Within r²SCAN with HSE06 band edges, cobalt at the zinc position in nowackiite (Cu₆Zn₃As₄S₁₂) (remark: further charges may be stable) is found to have a (-1/0) defect level above the top of the valence band of 0.98 eV and a (-1/0) defect level below the bottom of the conduction band of 0.66 eV.
Within HSE06, copper at the beryllium position in BeSeO₃·H₂O (P2₁2₁2₁, #19) is found to have a (0/+1) defect level above the top of the valence band of 0.40 eV, a (0/+1) defect level below the bottom of the conduction band of 6.18 eV, a (-1/0) defect level above the top of the valence band of 3.78 eV, a (-1/0) defect level below the bottom of the conduction band of 2.80 eV, a (-2/-1) defect level above the top of the valence band of 5.07 eV and a (-2/-1) defect level below the bottom of the conduction band of 1.51 eV.
A vacant bromine site in KInBr₃ (P3̄, #147) (on the 6g position, fractional coordinates 0.09, 0.39, 0.12) was studied in r²SCAN+rVV10 with HSE06 band edges, where its (-1/+1) defect level above the top of the valence band equals 2.34 eV and its (-1/+1) defect level below the bottom of the conduction band equals 0.98 eV.
Within HSE06, a vacant gallium site in 2H-GaS (remark: further charges may be stable) is found to have a (-1/0) defect level above the top of the valence band of 0.24 eV and a (-1/0) defect level below the bottom of the conduction band of 2.10 eV.
Silicon at the aluminum position in Al₅C₃N (P6₃/mmc, #194) (on the 4e position, fractional coordinates 0, 0, 0.15) was studied in r²SCAN with HSE06 band edges, where its (0/+1) defect level above the top of the valence band equals 2.30 eV and its (0/+1) defect level below the bottom of the conduction band equals 0.02 eV.
Within HSE06, barium on the scandium site in BaSc₂Te₄ (Pnma, #62) (4c (0.06, 0.25, 0.39)) is found to have a (-1/0) defect level above the top of the valence band of 0.02 eV and a (-1/0) defect level below the bottom of the conduction band of 1.02 eV.
Zinc on the tellurium site in Zn₃BeTe₄ (P4̄3m, #215) was studied in DD-RSH-CAM, where its (+1/+2) defect level above the top of the valence band equals 0.92 eV, its (+1/+2) defect level below the bottom of the conduction band equals 2.24 eV, its (0/+1) defect level above the top of the valence band equals 1.12 eV, its (0/+1) defect level below the bottom of the conduction band equals 2.03 eV, its (-1/0) defect level above the top of the valence band equals 1.72 eV and its (-1/0) defect level below the bottom of the conduction band equals 1.44 eV.
Within r²SCAN with HSE06 band edges, Li on Sr's site in Sr2ZnWO6 (P21/c) (remark: The perfect crystal gains by a distortion that a defect or a carrier set off in another calculation, so it is probably unstable at 0 K, and these numbers are for the undistorted form) is found to have a (-1/+1) defect level above the top of the valence band of 0.93 eV and a (-1/+1) defect level below the bottom of the conduction band of 3.65 eV.